SiO$_{2}$ (amorphous, OH coverage 4.1 nm⁻²), reaction O-H* + O-Zr(OH)3* → (O)2Zr(OH)2* + H2O (condensation; following O-H* + ZrCl4 → O-ZrCl3* + HCl and then O-ZrCl3* + H2O → O-ZrCl2(OH)* + HCl and then O-ZrCl2(OH)* + H2O → O-ZrCl(OH)2* + HCl and then O-ZrCl(OH)2* + H2O → O-Zr(OH)3* + HCl; the grafted Zr is bonded to one O and one OH of the surface), 1.45 nm² cell by r²SCAN+rVV10 (remark: one patch of a glass that a learned potential made) -> zero-point correction to the activation barrier -0.08 eV
bare Ge(001)-2×1 surface, reaction SnH4(g) → SnH3* + H* (dissociative adsorption) at the two atoms of one dimer (bare Ge and bare Ge), 2.56 nm² cell by r²SCAN+rVV10 -> zero-point correction to the activation barrier (from the adsorbed state) -0.02 eV, zero-point correction to the transition-state energy (relative to the separated reactants) 0.01 eV, zero-point correction to the adsorption energy before reaction 0.03 eV, zero-point correction to the reaction energy (from the separated reactants to the product) 0.05 eV
hydroxylated monoclinic HfO$_{2}$(001), with 7.6 bridging OH per nm², reaction O-Zr(NMe2)3* + H2O → O-Zr(NMe2)2(OH)* + HNMe2 (co-reactant's ligand exchange; following O-H* + Zr(NMe2)4 → O-Zr(NMe2)3* + HNMe2; the grafted Zr is bonded to two O and one OH of the surface), 1.06 nm² cell by r²SCAN+rVV10 -> zero-point correction to the activation barrier (from the adsorbed state) -0.07 eV, zero-point correction to the transition-state energy (relative to the separated reactants) 0.05 eV, zero-point correction to the adsorption energy before reaction 0.12 eV, zero-point correction to the reaction energy (from the separated reactants to the separated products) 0.07 eV
(2×1)-reconstructed Si(100) carrying one H on every dimer atom, etch step F2(g) → 2 F (together on a further Si), with the surface's Si-Si and Si-H parted, and Si-H formed (the first reaction of F2 near the Si-Si dimer bond of (*Si)2(*SiH)SiF), 1.18 nm² cell by r²SCAN+rVV10 (remark: the saddle may be that of another motion) -> zero-point correction to the activation barrier (from the adsorbed state) -0.01 eV, zero-point correction to the transition-state energy (relative to the separated reactants) -0.01 eV
Si$_{0.5}$Ge$_{0.5}$(100)(2×1) with two H per dimer (one on each atom), etch step (*Ge)(*Si)(*SiH)GeF + HF(g) + H2O(g) → (*Ge)(*SiH)GeF2 + *SiH + H2O(g) (HF breaking the Ge-Si back bond, with H2O as the proton's relay), at the Ge that starts bonded to F at 1.77, Si at 2.40, Si at 2.47 and Ge at 2.44 Å, whose 2.40 Å bond breaks, 1.22 nm² cell by r²SCAN+rVV10 (remark: one random arrangement of the alloy) -> zero-point correction to the activation barrier (from the adsorbed state) -0.13 eV, zero-point correction to the transition-state energy (relative to the separated reactants) 0.04 eV, zero-point correction to the co-adsorption energy of both molecules before reaction 0.16 eV, zero-point correction to the reaction energy (from the separated reactants to the separated products) 0.01 eV